Calculated properties

Within DFT-r2SCAN, TaPd in P4/nmm ((001) biaxial strain, ε = +1.5%) (remark: without LO-TO splitting) is found to have a highest optical phonon frequency at Γ of 189 cm⁻¹.
Within DFT-r2SCAN, Sc₂Te₂Se in Cc (under +1.5% shear between [010] and [001]) (remark: without LO-TO splitting) is found to have a highest optical phonon frequency at Γ of 275 cm⁻¹.
Within DFT-PBEsol, GeSi₄C₅ in P3m1 is found to have a shear sound speed (polycrystalline) of 6.821 km s⁻¹ and a θD from elastic constants of 1017 K.
SrCa₃Pt in Pm3̄m was studied in BEEF-vdW, where its bulk elastic modulus equals 26 GPa.
Within SOGGA, SnPtGe in F4̄3m is found to have an average volume per atom of 20.0 Å³ per atom.
Ti₄MoCo₃ in P4/mmm was studied in DFT-r2SCAN, where its lattice parameter a equals 3.036 angstrom, its c-axis length equals 11.80 angstrom, its volumetric mass density equals 7.084 g/cm^3 and its avg. NN distance rNN equals 2.585 angstrom.
Within DFT (LDA), BaSrLaHfO₆ in Cm is found to have a density of electronic states g(E) within roughly 0.4 eV on either side of the Fermi level of 0.936 states/eV per atom.
Within DFT-r2SCAN, SrEuIr₄Ge₄ in Cmmm (remark: without LO-TO splitting) is found to have a highest optical phonon frequency at Γ of 252 cm⁻¹.
Within MACE-MPA-0 (machine-learned potential), Ca₃Cu₂Ga in P4/mmm is found to have a formation energy from the elements of -0.19 eV/atom.
RuPdNi2 in P4/mmm (on the lattice of MnPdNi2) was studied in HISS, where its near-EF spin polarization equals -48.12 % and its largest on-site spin moment equals 2.730 μB.
Y2ZnIn in P4/mmm (+1.2% uniaxial strain along [001]) was studied in MACE-MPA-0 (machine-learned potential), where its lowest zone-center optical phonon frequency (negative if imaginary) equals 89.28 cm⁻¹.
CaMnF₆ in R3̄ was studied in DFT-r2SCAN (remark: doubtful: it relaxed to a cell whose proportions differ from the given one's by over 8%), where its net magnetic moment μ equals 0.38 μ_B/atom.
Ta2MnVPt4 in Cmmm was studied in DFT-PBEsol, where its average volume per atom equals 14.8 Å³ per atom.
Within DFT (LDA), GaO in Imm2 (-0.5% uniaxial strain along [010]) is found to have a total energy per atom referenced to zero strain of 0.112 meV per atom and a σ_uniaxial (tensile > 0) of -0.497 GPa.
Within WC, Na₃TeF in Pm3̄m ((001) biaxial strain, ε = -1.6%) is found to have a lowest zone-center optical phonon frequency (negative if imaginary) of 102.3 cm⁻¹.
Within DFT-r2SCAN, CdMgSTe in Pmm2 ((100) biaxial strain, ε = -0.75%) is found to have a lowest zone-center optical phonon frequency (negative if imaginary) of 54.38 cm⁻¹, an orientationally averaged electronic relative permittivity εr,∞ of 5.430 and a direction-averaged n(0) of 2.330.
NbVB4 in Pmma (2 + 2 superlattice) was studied in DFT (LDA), where its density of electronic states g(E) within roughly 0.4 eV on either side of the Fermi level equals 0.439 states/eV per atom.
Within PBEsol+SOC, MgLu₂IrO₆ in R3̄ is found to have a net magnetic moment μ of 0.04 μ_B/atom.
AuInTe₂ in P1 ((001) biaxial strain, ε = +0.8%) was studied in DFT-r2SCAN (remark: doubtful), where its orientationally averaged electronic relative permittivity εr,∞ equals 9.754 and its direction-averaged n(0) equals 3.123. In experiments on AuInTe2 (amorphous), the refractive index is 3.8 (film, at 650 nm).
Within DFT-r2SCAN, Sr₂GeSiN₄ in I4̄ (same cell size and shape as Ca₂GeSiN₄) is found to have a calculated minimum direct band gap of 4.501 eV.
Within DD-RSH-CAM, Sr₂STe in P4/mmm (same cell size and shape as Ba₂STe) is found to have a calculated minimum direct band gap of 3.577 eV.
Within PET-OMat-S (machine-learned potential), hcp elemental iron in P6₃/mmc ((112̄0) biaxial strain, ε = +1.5%) (remark: without LO-TO splitting) is found to have a highest optical phonon frequency at Γ of 243 cm⁻¹.
Within DFT-r2SCAN, RhPt₂Zn in Cmmm ((001) biaxial strain, ε = -1.5%) is found to have a density of electronic states g(E) within roughly 0.2 eV on either side of the Fermi level of 0.743 states/eV per atom, a mean carrier speed at the Fermi energy of 5.265 10⁵ m/s and an average in-plane normal stress (+ tensile, − compressive) of -6.628 GPa.
Cd3Hg2Se5 in I-4m2 was studied in DFT (LDA), where its calculated energy gap equals 0.00 eV.